First-principles data

Calculations on an antiparallel bilayer of CdI2-type PbBr2 in AbC CbA stacking (sites lettered from the bottom, anions in capitals) with DFT (LDA) (remark: not checked against measurements) yield a stacking energy ΔE_stack relative to the AbC AcB registry of 70.40 meV per unit cell and an interlayer distance between facing atomic planes of 3.651 angstrom.

With r2SCAN+rVV10 on rescaled rev-vdW-DF2 geometries, we obtain for boron in-diffusion at Rh(100) (1.7 B atoms/nm², from its most stable site up to 2.15 Å deep to that 2.15 to 4.3 Å deep) (remark: not checked against measurements) an overall activation barrier Ea (not ZPE-corrected) of 1.91 eV.

With harmonic transition-state theory on optB88-vdW//rev-vdW-DF2, we obtain for Si₂H₆(ads) → 2 SiH₃(ads) on Mo₃Si(110) (Si-terminated) with a preadsorbed Br coverage of 7.4 nm⁻² (1.35 nm² cell) (remark: the same calculation in rev-vdW-DF2 missed its lab check on clean surfaces' barriers; the saddle has no imaginary mode on a rigid slab; the layer rearranges into a higher form than its reference, and a lower one may exist; the saddle is mainly another motion than the bond's breaking) a log10 kf(200 °C) in s⁻¹ of -28.7, a log10 kf(300 °C) in s⁻¹ of -22.1, a log10 kf(400 °C) in s⁻¹ of -17.5 and a log10 of the reactive uptake coefficient at 300 °C, excluding site blocking by the layer of -33.8.

Calculations on Be in solid solution in ZrN (zirconium nitride) (space group Fm3̄m) (rich limits set by the pure elements or spontaneous vacancies, ignoring other compounds) with optB86b-vdW on r2SCAN geometries (remark: not checked against measurements) yield an equilibrium Ea for interstitial diffusion from the ground-state site, Zr-rich of 4.29 eV and an equilibrium Ea for interstitial diffusion from the ground-state site, N-rich of 5.85 eV.

With HSE06-D3(BJ)//r2SCAN+rVV10, we obtain for the etch step (*Si)2(*SiH)Si• + BCl3(g) → (*Si)2(*SiH)SiCl + BCl2(g) (the dangling bond taking Cl from BCl3) on H/Si(100)-(2×1) with H-Si-Si-H dimers (1.18 nm² cell) (remark: its k-points omit Γ, so the gap may be too wide) an E_LUMO of the reacted slab (E_vac = 0, any gas product removed) of -3.61 eV.

Calculations on a C atom (in C4H10AlO; bonded to 3 H and C; one of 2 alike) of the adsorbed product of the step O-H* + AlMe2(OiPr) → O-AlMe(OiPr)* + CH4 on germanium (100) surface (2×1) whose dimers each carry one hydrogen atom and one OH group, with all the groups on the same side of the row (coverage 0.78 per nm²) with PBEsol ΔSCF on r2SCAN+rVV10 geometries (remark: not checked against measurements; the product may have lower forms) yield a C 1s BE shift from gas-phase Al(CH3)2(OiPr) (reference atom: C bonded to 3 H and C) of -1.17 eV.

Calculations on polar orthorhombic (Pca21) Hf₀.₅Zr₀.₅O₂ with N on 3.12% of the anion sites and compensating vacancies on 1.56% of the O sites ((111) film at +2% biaxial strain, one quasi-random Hf16Zr16O61N2 cell, uniform polarization reversal with oxygen crossing the cation planes, through Pbcm) with HSE06 on r2SCAN+rVV10 geometries (remark: not checked against measurements) yield a polarization reversal barrier of 204.2 meV per formula unit.

Calculations on an individual Si atom on the (111) surface of Pt with transition-state theory on r2SCAN+rVV10 (remark: this method missed its lab check on barriers; the program warned about an electronic state) yield a hopping rate per path in the easiest direction at 25 °C of 3.7e+06 s⁻¹, a hopping rate per path in the easiest direction at 100 °C of 6.3e+07 s⁻¹, a hopping rate per path in the easiest direction at 250 °C of 1.6e+09 s⁻¹ and a hopping rate per path in the easiest direction at 400 °C of 9.9e+09 s⁻¹.